## orthorhombic Zr5Al2Sn [Fmmm], Sc substituting for Zr (14-fold site), 1 of 20 replaced
PET-OMAD-S (machine-learned potential) results
substitution energy E_sub: 0.1 eV

## orthorhombic In7Sn5 [Pmm2], Zn substituting for Sn (next to 6 In and 6 Sn), 1 of 15 replaced
r2SCAN results
substitution energy E_sub: 0.2 eV

## monoclinic barium iridate (BaIrO3) [C2/c], Bi substituting for Ba (10-fold site), 1 of 6 replaced
optB88-vdW results
remark: doubtful: it includes the strain energy of another functional's geometry
substitution energy E_sub: 5.0 eV

## Al2O3 [Pbcn], Co substituting for Al, 1 in 16
r2SCAN results
substitution energy E_sub: 5.0 eV

## tetragonal La2Ni4AlP3 [P-4m2], Hg substituting for Al, 1 of 4 replaced
PET-MAD-S 1.6 (machine-learned potential) results
substitution energy E_sub: 1.5 eV

## triclinic Ga7N2P3As2 [P1], S substituting for N (site 2 of 2), 1 of 4 replaced
r2SCAN results
remark: doubtful
substitution energy E_sub: -0.6 eV

## cubic Mg3HgSe4 [P-43m], Tl substituting for Hg, 1 of 4 replaced
HSE06 results
substitution energy E_sub: 0.7 eV

## NbAs2 [C2/m], Zn substituting for As (8-fold site), 1 in 24
r2SCAN results
substitution energy E_sub: 2.2 eV